First-principles data

Formula; Symmetry; Method; Remark; Result
Ta2WCo; Fm-3m; PET-OMat-S (machine-learned potential); -; "G_Hill 91.00 GPa; Hill Young's modulus E_H 237.9 GPa; elastic constant C11 319.0 GPa; elastic constant C12 149.3 GPa; elastic constant C44 95.38 GPa; highest Gamma-point phonon wavenumber of the calculated cell 193.8 cm⁻¹"
Pb4S2SeTe; Pm; LDA; doubtful: it includes the strain energy of another functional's geometry; formation energy from the elements -0.48 eV per atom